Crystal & Symmetry & Theory & Result \\
\hline
C26H22Br2N2O2 & P-1 & r²SCAN+rVV10 & per-atom electron population of the occupied C(2p) states 2.8; barycentre of the filled part of the C 2p band referenced to the valence band edge E$_v$ -5.23 eV; per-atom electron population of the occupied H(1s) states 0.6; barycentre of the filled part of the H 1s band referenced to the valence band edge E$_v$ -6.03 eV; per-atom electron population of the occupied O(2p) states 4.6; barycentre of the filled part of the O 2p band referenced to the valence band edge E$_v$ -5.01 eV \\
monoclinic intermetallic La$_3$PtAu$_3$ & C2/m & DFT (r2SCAN) & per-atom electron population of the occupied Au(5d) states 9.6; centroid of the occupied Au 5d PDOS (E$_F$ = 0) -4.95 eV \\